Simulation summary

Formula  Space group  Theory  Density of states within about 0.4 eV of the Fermi level [states/eV per atom]  Spin polarisation near the Fermi level [%]  Largest spin moment on one atom [μB]
W2MoCrN4  Cm  PBE+rVV10L  0.563  17.12  1.409